DFT results

r2SCAN+rVV10 gives a Sb2Te(0001)/rhombohedral GeTe(11-20) stack a shortest distance across the interface of 3.21 Å and an interfacial dipole shift of -0.166 eV.
r2SCAN+rVV10 predicts that a Ti2N(110)/trigonal La2O3(01-11) stack has a shortest distance across the interface of 1.97 Å and an interfacial dipole shift of 2.01 eV.
r2SCAN+rVV10 gives a Pt(111)/YSF(0001) stack, coincidence cell 2 a shortest distance across the interface of 2.30 Å and an interfacial dipole shift of 0.108 eV.
r2SCAN+rVV10 predicts that a HfB12(100)/Sb2Te3(0001) stack has a shortest distance across the interface of 2.28 Å and an interfacial dipole shift of -0.330 eV.
r2SCAN+rVV10 gives a Pt2Si(100)/AlNbO4(001) stack a shortest distance across the interface of 1.84 Å and an interfacial dipole shift of 1.04 eV.
r2SCAN+rVV10 gives a hexagonal C(0001)/MgO(100) stack, coincidence cell 2 a shortest distance across the interface of 3.15 Å and an interfacial dipole shift of -0.190 eV.
r2SCAN+rVV10 predicts that a PtCoO2(0001)/K3P(0001) stack has a shortest distance across the interface of 2.23 Å and an interfacial dipole shift of 3.96 eV.
r2SCAN+rVV10 predicts that an Ag(111)/LaSeF(0001) stack, coincidence cell 2 has a shortest distance across the interface of 2.61 Å and an interfacial dipole shift of -0.0165 eV.
r2SCAN+rVV10 gives a TiAl(001)/BaSe(100) stack, coincidence cell 2 a shortest distance across the interface of 2.67 Å and an interfacial dipole shift of 2.42 eV.
r2SCAN+rVV10 predicts that R32 Ni3Se2(10-11) on P63/mmc BaNiO3(11-20) has a shortest distance across the interface of 1.86 Å and an interfacial dipole shift of 0.279 eV.
r2SCAN+rVV10 gives a Cu(100)/PdS2(001) stack a shortest distance across the interface of 2.29 Å and an interfacial dipole shift of -0.151 eV.
r2SCAN+rVV10 predicts that C2/m TiO(201) on F-43m CdS(110) has a shortest distance across the interface of 2.31 Å and an interfacial dipole shift of -1.81 eV.
r2SCAN+rVV10 gives an Al(110)/Sc2Si2O7(110) stack a shortest distance across the interface of 1.87 Å and an interfacial dipole shift of 0.666 eV.
r2SCAN+rVV10 predicts that a Dy(10-10)/GeSe(001) stack, coincidence cell 2 has a shortest distance across the interface of 2.71 Å and an interfacial dipole shift of -0.653 eV.
r2SCAN+rVV10 gives a Pd(110)/cubic ZnS(110) stack a shortest distance across the interface of 2.30 Å and an interfacial dipole shift of 0.000337 eV.
r2SCAN+rVV10 predicts that a Ta3B2(100)/SiB3(100) stack has a shortest distance across the interface of 1.76 Å and an interfacial dipole shift of -1.12 eV.